We ran RPBE on rescaled PBEsol geometries on the (320) surface plane of Ir (iridium) [Fm3̄m] (miscut from (110), without reconstruction) (remark: not checked against measurements) and found that its work function is 4.77 eV. Measurements on Ir (fcc, Fm-3m) find a work function of 5.27 eV.